First-principles data

α-cristobalite SiO2(101) with 4.9 single silanols per nm², band of the antisymmetric Hf-Cl stretch of Cl bonded to Hf (one mode per cell) at the reacting site after the step Hf-O-H* + HfCl4 → Hf-O-HfCl3* + HCl (earlier: HfCl4 binds at O-H and loses Cl as HCl, then H2O replaces the grafted group's Cl with OH, releasing HCl (three times)), 1.6 nm² cell by rev-vdW-DF2 (remark: not checked against measurements; the product may have lower forms; less sure, as it couples to atoms that were held) -> infrared band strength per cell for out-of-plane polarisation 0.0 km/mol